DFT results

Calculations on the reaction Rh(CH2CHCHCH2)(Cp)* + O* → Rh(CH2CHCHCH2)* + cyclo[CH(O)CHCHCHCH]* on Rh(111) precovered with 10.2 O per nm² (1.57 nm² cell) with rev-vdW-DF2 (remark: this method missed its lab check on clean surfaces' barriers; an adsorbate's ring lies on the surface, and has nearly left its metal; the barrier may be too high, as the path starts above the reactants' lowest state; the barrier may be too low, as DFT didn't follow the whole path; DFT didn't follow the whole path) yield an activation energy relative to the separately adsorbed reactants of 1.81 eV.
With r2SCAN+rVV10//rev-vdW-DF2, we obtain for the bimolecular surface step between Ir(acac)* and O* on Ir(100) that yields Ir(CH3C(O)CHC(CH2)O)* + OH* (acac: acetylacetonate) (remark: the same calculation in rev-vdW-DF2 missed its lab check) an activation energy relative to the separately adsorbed reactants of 0.94 eV.
Calculations on the reaction NH3* + Cl* → NH2* + HCl* on Ru(0001) precovered with 5.9 Cl per nm² (1.02 nm² cell) with RPBE//rev-vdW-DF2 yield an activation energy relative to the separately adsorbed reactants of 2.18 eV and a reverse activation energy relative to the separately adsorbed products of 0.67 eV.
Calculations on the step H2O2* + Cl* → OOH* + HCl* on Mo(110) with a preadsorbed Cl coverage of 8.9 nm⁻² (A = 1.12 nm²) with optB88-vdW//rev-vdW-DF2 (remark: the same calculation in rev-vdW-DF2 missed its lab check on clean surfaces' barriers; an adsorbed state may be short-lived; only a state on top of the layer, and a chemisorbed one may have been missed; the saddle has no imaginary mode on a rigid slab; the layer rearranges into a higher form than its reference, and a lower one may exist; a reactant or product has no intact minimum) yield an activation energy relative to the separately adsorbed reactants of 0.59 eV.
With optB88-vdW//rev-vdW-DF2, we obtain for the MoI4* + H* → MoI3* + HI* step on Si-terminated MoSi2(112) (tetragonal phase) at 7.3 nm⁻² H precoverage (A = 1.24 nm²) (remark: the same calculation in rev-vdW-DF2 missed its lab check on clean surfaces' barriers; the surface itself rearranges; the layer rearranges into a higher form than its reference, and a lower one may exist; it may split as it lands; only an estimate, as no saddle converged) an activation energy relative to the separately adsorbed reactants of 1.91 eV.